First-principles data

r²SCAN predicts that a hydroxyl's O at interstitial H (charge +1) in non-crystalline In–Ga–Zn oxide with [In]:[Ga]:[Zn] = 1:3:2 (remark: such values missed their lab check; a learned potential made the glass; some sites include a lasting rearrangement of the glass) has a mean absolute nuclear quadrupole coupling constant C_Q of oxygen-17 across 35 sites of 5.76 MHz, a smallest absolute ¹⁷O NQCC (C_Q) of 35 oxygen sites of 2.77 MHz, a largest absolute ¹⁷O quadrupole coupling constant C_Q among 35 sites of 8.57 MHz, a site-to-site variation in the absolute ¹⁷O quadrupole coupling constant C_Q (1σ, 35 sites) of 1.25 MHz, an average absolute quadrupolar coupling constant C_Q of O-17, 3 sites bonded to 2 Ga of 6.63 MHz and an average absolute ¹⁷O quadrupole coupling constant C_Q for the 5 sites where O is bonded to 1 Ga and 1 Zn of 6.55 MHz. PBEsol on rescaled r2SCAN geometries gives a free-standing 1.13 nm thick (110) film of CoSi2 (space group Fm-3m) (6 atomic layers, with 5 Cl atoms/nm² adsorbed in an ordered layer on the top face, 300 K, current along [001]) (remark: not checked against measurements) a ballistic electrical conductance per unit transverse length of 4.96 G₀/nm, a conductance per unit cross-section in the ballistic limit of 0.341 ×10¹⁵ S/m², an area-normalized ballistic conductance relative to bulk of 0.423, a relative conductivity σ/σ<sub>bulk</sub> (constant-τ approximation, same τ for both) of 0.190 and a ballistic conductance normalised by that of the bare film for the same transport direction of 0.891. HISS gives O vacancy close to the Si(001)/HfSiO<sub>4</sub> interface (2.7 Å into the amorphous HfSiO4 from interface 1, the upper (001) face of Si against HfSiO4, at a site bonded to 2 Hf + 1 Si, Fermi level at the VBM of Si, against O2 molecules) (remark: one site in one model; includes a wider rearrangement of the stack; not converged with the cell's size; a lower structure may be missing; not checked against measurements) a formation energy, charge state +2 of 4.72 eV. ωB97M-V//ωB97X-D3(BJ) predicts that the gas-phase silylation Ni(tmeda)Cl2 + SiH4 → Ni(tmeda)(SiH3)Cl + HCl (tmeda: tetramethylethylenediamine) (remark: not checked against measurements) has a Δ‡H at 298 K (triplet PES, referenced to separated reactants) of 152.2 kJ mol⁻¹. r2SCAN+rVV10 on rev-vdW-DF2 geometries gives an ordered monolayer of the sulfonic acid C8H18O3S (R-SO3H → RSO3* + ½ H2, R = octyl) on bare Au(111) (3.92 molecules per nm², 2 per cell) (remark: not checked against measurements; without the herringbone reconstruction) a per-molecule reaction energy ΔE<sub>r</sub> (from the uncoated surface and gaseous reactant, ΔE<sub>r</sub> < 0 favorable) of -0.84 eV and a work function Φ of the uncoated substrate of 5.30 eV. r2SCAN on PBEsol geometries gives randomly placed Zn atoms on Al sites in NiAl (space group Pm-3m) (6.1 per 100 lattice sites, or 12% of the Al sites) an approximate Ni share of the projected DOS at the Fermi level of 91 %, an approximate Al share of the projected DOS at the Fermi level of 7 % and an approximate Zn share of the projected DOS at the Fermi level of 2 %. r²SCAN gives Pd<sub>2</sub>Al<sub>3</sub> (space group P-3m1, No. 164) (Ni2Al3-type (D5₁₃), [10-10] uniaxial-stress tension) an E (small strain) of 190 GPa. r²SCAN gives He migration by the interstitial mechanism in TiSi2 (space group Cmcm) (remark: not checked against measurements; reaching this path from the most stable site may cost more) a 3D migration energy barrier E<sub>m</sub> without zero-point correction of 1.67 eV and a 3D migration energy barrier E<sub>m</sub> with zero-point correction of 1.61 eV. harmonic transition-state theory on optB88-vdW//rev-vdW-DF2 gives the reaction MoOCl4* → MoOCl3* + Cl* on Mo(321) precovered with 16.2 B per nm² (1.11 nm² cell) (remark: the same calculation in rev-vdW-DF2 missed its lab check on clean surfaces' barriers; it may split as it lands; the search may have missed a lower arrangement of the layer; may be too fast, as any rise to the separated fragments isn't counted) a log10 k<sub>fwd</sub> (s⁻¹) at 200 °C of 12.5, a log10 k<sub>fwd</sub> (s⁻¹) at 300 °C of 12.5 and a log10 k<sub>fwd</sub> (s⁻¹) at 400 °C of 12.5. LAK on r2SCAN+rVV10 geometries predicts that the 2H polytype of MoS<sub>2</sub> (P63/mmc) with iodine replacing 6.25% of the sulfur (2.3×10²¹ dopant atoms per cm³) (non-SOC calculation, bulk layered phase, ordered array of charge-neutral dopants, undoped lattice constants from r2SCAN+rVV10) (remark: not checked against measurements) has an ε<sub>F</sub> − ε<sub>c</sub> for rigid undoped-host bands at matched electron concentration of 0.181 eV and a Fermi-level density of states N(E<sub>F</sub>) for the same number of electrons in rigid host bands of 2e+22 per eV per cm³. harmonic transition-state theory on r2SCAN+rVV10//rev-vdW-DF2 gives the reaction Al(CH3)2Cl* → Al(CH3)Cl* + CH3* on Al-terminated γ-TiAl(110) precovered with 17.5 Al per nm² (supercell area of 1.37 nm²) (remark: the same calculation in rev-vdW-DF2 missed its lab check on clean surfaces' barriers; the barrier may be too high, as the path starts above the reactants' lowest state; the slab's lower magnetic state isn't used; may be too fast, as any rise to the separated fragments isn't counted) a log10 of the reactive sticking coefficient at 300 °C of -0.2. HSE06 (partly with r2SCAN force constants) + T-matrix and Boltzmann transport gives Rh on C's site in 4H-SiC (space group P63mc) (4H polytype, quasi-cubic (k) C site, charge -1, Rh relaxed off the site, no free-carrier scattering, averaged over directions) (remark: the same calculation in r2SCAN missed its lab check on dopants that give free carriers; the defect's scattering is probably a little low; rough, as it's largely extrapolated to long waves; from a small supercell, whose images affect the defect strongly) a phonon heat conductivity for 1 × 10²¹ defects per cubic centimeter at room temperature of 50.9 W m⁻¹ K⁻¹.